Computed values

[r²SCAN+rVV10] pristine anatase TiO2(101), surface Ti atom (bonded to 5 O, and to N of the adsorbate; 0.7 Å below the adsorbate-free surface's top heavy atom; one of 2 alike) beside intact adsorbed SiH(NMe2)3, areal coverage of 0.86 per square nanometer (remark: at best metastable, as a reacted form is lower): shortest Ti–O bond = 1.84 angstrom, maximum Ti–O bond length = 2.06 angstrom, distance from surface Ti to the bonded N atom of the adsorbate = 2.39 angstrom